RPBE//r²SCAN+rVV10 run on amorphous SiO2 with 4.1 F per nm², etch step (*O)SiF3 + CHF3(g) → *OCHF2 + SiF4(g) (CHF3 breaking the last Si-O back bond; once the site has reacted with 1 HF), at the Si that starts bonded to F at 1.56, F at 1.57, F at 1.57 and O at 1.61 Å, whose 1.61 Å bond breaks, 1.45 nm² cell (remark: r2SCAN+rVV10 missed its lab check on barriers; one patch of a glass that a learned potential made; one site of one small amorphous model; the surface is metastable, as it has a lower form) finished: activation energy from the adsorbed state = 2.94 eV, transition state energy E_TS referenced to the free reactants = 3.20 eV, E(TS) − E(adsorbed products) = 3.12 eV, effective barrier (largest energy rise from an earlier to a later state along the pathway, including desorption) = 3.20 eV